Calculated properties

According to r2SCAN+rVV10, SrAsSe2F (P4/nmm) has an E_form of -1.77 eV per atom.
According to r²SCAN, ordered NbCuGe0.5Si0.5 (P4mm) has an E_form of -0.43 eV per atom.
According to r²SCAN, Ag3Zn2Ga (Cmcm) has an E_form of 0.05 eV per atom.
At the r²SCAN level, Sc2Co2Si (C2/c) shows an E_form of -0.51 eV per atom.
According to r2SCAN+rVV10, C23H13NO2 (P2_1/m) has an E_form of -0.03 eV per atom.
According to r²SCAN, SrPd4Ag2 (I4/mmm) has an E_form of -0.28 eV per atom.
At the r²SCAN level, SrIrIn (C2/m) shows an E_form of -0.49 eV per atom.
According to r2SCAN+rVV10, C14H15NO4 (C2/c) has an E_form of -0.33 eV per atom.
At the r²SCAN level, SrCo3Si7 (R-3c) shows an E_form of -0.25 eV per atom.
According to r2SCAN+rVV10, La4N2Te3 (C2/c) has an E_form of -1.90 eV per atom.
At the r²SCAN level, Ag2Ir3O8 (C2/m) shows an E_form of -0.61 eV per atom.
At the r²SCAN level, WAlB4 (Immm) shows an E_form of -0.11 eV per atom.
According to r²SCAN, Ti3Ta2Rh (Cmmm) has an E_form of -0.24 eV per atom.
At the r²SCAN level, YbPdF4 (I4/mcm) shows an E_form of -2.97 eV per atom.
According to r²SCAN, IrPd8 (I4/mmm) has an E_form of 0.06 eV per atom.
According to r2SCAN+rVV10, Ba2S (P4/nmm) has an E_form of -1.57 eV per atom.